dissociation of adsorbed Ir(CH2CHCH2)(CO)3 to adsorbed Ir(CH2CHCH2)(CO)2 and CO on the Ir(211) surface with NH preadsorbed at a coverage of 7.7 nm⁻², slab cell with a surface area of 1.82 nm² by harmonic transition-state theory on optB88-vdW//rev-vdW-DF2 (remark: the same calculation in rev-vdW-DF2 missed its lab check on clean surfaces' barriers; may be too fast, as any rise to the separated fragments isn't counted) -> log10 of the reactive sticking coefficient at 300 °C, neglecting site blocking by the layer 0.0
reaction SiH3CH3* → CH3* + SiH3* on Si-terminated PtSi(011) (axes b < a < c) precovered with 5.1 F per nm², slab cell with a surface area of 1.58 nm² by harmonic transition-state theory on RPBE//rev-vdW-DF2 -> log10 of the reactive sticking coefficient at 300 °C, neglecting site blocking by the layer -28.4
reaction (CH3)2NNH2* → N(CH3)2* + NH2* on Ru(0001) precovered with 1.3 cod per nm², 1.59 nm² cell, cod: 1,5-cyclooctadiene by harmonic transition-state theory on optB88-vdW//rev-vdW-DF2 (remark: the same calculation in rev-vdW-DF2 missed its lab check on clean surfaces' barriers; any barrier to entering the layer is left out; may be too fast, as any rise to the separated fragments isn't counted) -> log10 of the reactive sticking coefficient at 300 °C, neglecting site blocking by the layer 0.0
reaction Sc(acac)3* → Sc(acac)2* + acac* on Al/Sc-terminated Al3Sc(111) precovered with 6.9 H per nm², 2.03 nm² cell, acac: acetylacetonate by harmonic transition-state theory on RPBE//rev-vdW-DF2 (remark: the search may have missed a lower arrangement of the layer; DFT didn't follow the whole path; may be too fast, as any rise to the separated fragments isn't counted) -> log10 of the reactive sticking coefficient at 300 °C, neglecting site blocking by the layer -28.2
reaction Mo(PhMe)2* → Mo(cyclo[C(CH2)CHCHCHCHCH])(PhMe)* + H* on Mo(110) precovered with 1.1 PhMe per nm², slab cell with a surface area of 1.75 nm² by harmonic transition-state theory on RPBE//rev-vdW-DF2 (remark: the barrier may be far too high, as the path may not begin at the reactant's lowest pose; any barrier to entering the layer is left out; may be too fast, as any rise to the separated fragments isn't counted) -> log10 of the reactive sticking coefficient at 300 °C, neglecting site blocking by the layer -11.8
transfer of one iodine atom from AlI3* to the surface, leaving AlI2*, on NiAl(110) (Al/Ni-terminated, 3.2 preadsorbed CH2CHCH2/nm²), slab cell with a surface area of 0.94 nm² by harmonic transition-state theory on optB88-vdW//rev-vdW-DF2 (remark: the same calculation in rev-vdW-DF2 missed its lab check on clean surfaces' barriers; the surface itself rearranges; may be too fast, as any rise to the separated fragments isn't counted) -> log10 of the reactive sticking coefficient at 300 °C, neglecting site blocking by the layer 0.0
reaction Rh(C2H4)2(Cp)* → Rh(cyclo[CCHCHCHCH])(C2H4)2* + H* on Rh(111) precovered with 7.6 CO per nm², slab cell with a surface area of 1.57 nm² by harmonic transition-state theory on rev-vdW-DF2 (remark: this method missed its lab check on clean surfaces' barriers; any barrier to entering the layer is left out; may be too fast, as any rise to the separated fragments isn't counted) -> log10 of the reactive sticking coefficient at 300 °C, neglecting site blocking by the layer 0.0
dissociation of adsorbed AlH(CH3)2 into adsorbed Al(CH3)2 and adsorbed H on the Al-terminated (100) surface of RuAl precovered with 3.1 cyclopentadienyl (Cp) per nm², slab cell with a surface area of 1.61 nm² by harmonic transition-state theory on rev-vdW-DF2 (remark: this method missed its lab check on clean surfaces' barriers; any barrier to entering the layer is left out) -> log10 of the reactive sticking coefficient at 300 °C, neglecting site blocking by the layer -6.2
CoH(PF3)4* → Co(PF3)4* + H* on Co-precovered, Si-terminated CoSi2(111) (6.1 Co/nm²), slab cell with a surface area of 1.49 nm² by harmonic transition-state theory on RPBE//rev-vdW-DF2 (remark: the barrier may be far too high, as the path may not begin at the reactant's lowest pose; the program warned about an electronic state; only an estimate, as no saddle converged; may be too fast, as any rise to the separated fragments isn't counted) -> log10 of the reaction probability per gas-surface collision at 300 °C -20.3
reaction Ni(EtCp)2* → Ni(EtCp)* + (EtCp)* on Ni/Si-terminated NiSi(111) precovered with 1.3 (EtCp) per nm², slab cell with a surface area of 1.54 nm² by harmonic transition-state theory on optB88-vdW//rev-vdW-DF2 (remark: the same calculation in rev-vdW-DF2 missed its lab check on clean surfaces' barriers; any barrier to entering the layer is left out; DFT didn't follow the whole path) -> log10 of the reactive sticking coefficient at 300 °C, neglecting site blocking by the layer -0.2
reaction Cu(Me-amd)* → Cu* + Me-amd* on Al-terminated θ-CuAl2(001) precovered with 15.7 Al per nm², 1.46 nm² cell, Me-amd: N,N'-dimethylacetamidinate by harmonic transition-state theory on rev-vdW-DF2 (remark: this method missed its lab check on clean surfaces' barriers; may be too fast, as any rise to the separated fragments isn't counted) -> log10 of the reaction probability per gas-surface collision at 300 °C 0.0
step SiH3Cl* → SiH3* + Cl* on O-precovered CsCl-type RuSi(110) (Ru/Si termination, 13.4 O nm⁻²), slab cell with a surface area of 0.97 nm² by harmonic transition-state theory on optB88-vdW//rev-vdW-DF2 (remark: the same calculation in rev-vdW-DF2 missed its lab check on clean surfaces' barriers; the layer has a lower arrangement that the search missed; the barrier may be too high, as the path starts above the reactants' lowest state; the surface itself rearranges; counts from the reactant's rearranged layer; the top may be too high, as its layer is in a higher form than the reactant's; may include a further rebuilding of the surface) -> log10 of the reactive sticking coefficient at 300 °C, neglecting site blocking by the layer -24.9
the reaction SiH3CH3* → CH3* + SiH3* on Si-terminated tetragonal MoSi2(112) precovered with 8.1 Cl per nm², 1.24 nm² cell by harmonic transition-state theory on rev-vdW-DF2 (remark: this method missed its lab check on clean surfaces' barriers; the layer has a lower arrangement that the search missed; the surface itself rearranges; the layer rearranges into a higher form than its reference, and a lower one may exist; may include a further rebuilding of the surface) -> log10 of the reactive sticking coefficient at 300 °C, neglecting site blocking by the layer -24.2
SiCl4* dissociation into SiCl3* and Cl* on the Si-terminated (112) surface of tetragonal WSi2 with 2.4 preadsorbed O atoms per nm², slab cell with a surface area of 1.24 nm² by harmonic transition-state theory on rev-vdW-DF2 (remark: this method missed its lab check on clean surfaces' barriers; the layer has a lower arrangement that the search missed; counts from the reactant's rearranged layer; the top may be too high, as its layer is in a higher form than the reactant's) -> log10 of the reactive sticking coefficient at 300 °C, neglecting site blocking by the layer -7.3
reaction SiH3N(CH3)2* → SiH2N(CH3)2* + H* on Si-terminated C54-TiSi2(111) precovered with 3.9 (Cp) per nm², slab cell with a surface area of 1.82 nm² by harmonic transition-state theory on r²SCAN+rVV10//rev-vdW-DF2 (remark: the same calculation in rev-vdW-DF2 missed its lab check on clean surfaces' barriers; the layer has a lower arrangement that the search missed; getting through the layer probably has a higher barrier; may be too fast, as any rise to the separated fragments isn't counted) -> log10 of the reactive sticking coefficient at 300 °C, neglecting site blocking by the layer -7.1
reaction AlH3(N(CH3)3)* → AlH3* + N(CH3)3* on Al-terminated γ-TiAl(110) precovered with 19.0 Ti per nm², slab cell with a surface area of 1.37 nm² by harmonic transition-state theory on r²SCAN+rVV10//rev-vdW-DF2 (remark: the same calculation in rev-vdW-DF2 missed its lab check on clean surfaces' barriers; the surface itself rearranges; the layer rearranges into a lower form than its reference; the slab's lower magnetic state isn't used; may be too fast, as any rise to the separated fragments isn't counted) -> log10 of the reaction probability per gas-surface collision at 300 °C 0.0
reaction Co(acac)3* → Co(CH3C(O)CHC(CH2)O)(acac)2* + H* on Co/Si-terminated CoSi(100) precovered with 3.8 I per nm², 1.56 nm² cell, acac: acetylacetonate by harmonic transition-state theory on r²SCAN+rVV10//rev-vdW-DF2 (remark: the same calculation in rev-vdW-DF2 missed its lab check on clean surfaces' barriers; the search may have missed a lower arrangement of the layer; any barrier to entering the layer is left out; the slab's lower magnetic state isn't used; may be too fast, as any rise to the separated fragments isn't counted) -> log10 of the reactive sticking coefficient at 300 °C, neglecting site blocking by the layer -4.3
the reaction RhCl3* → RhCl2* + Cl* on Si-terminated MnP-type RhSi(011) (axes b < a < c) precovered with 20.2 Rh per nm², 1.58 nm² cell by harmonic transition-state theory on r²SCAN+rVV10//rev-vdW-DF2 (remark: the same calculation in rev-vdW-DF2 missed its lab check on clean surfaces' barriers; the saddle is mainly another motion than the bond's breaking; may be too fast, as any rise to the separated fragments isn't counted) -> log10 of the reaction probability per gas-surface collision at 300 °C 0.0
Si3H8* ⟶ SiH3SiH2SiH2* + H* on a 5.1 nm⁻² F-precovered, Si-terminated IrSi(011) surface (b < a < c), slab cell with a surface area of 1.57 nm² by harmonic transition-state theory on r²SCAN+rVV10//rev-vdW-DF2 (remark: the same calculation in rev-vdW-DF2 missed its lab check on clean surfaces' barriers; any barrier to entering the layer is left out) -> log10 of the reactive sticking coefficient at 300 °C, neglecting site blocking by the layer 0.0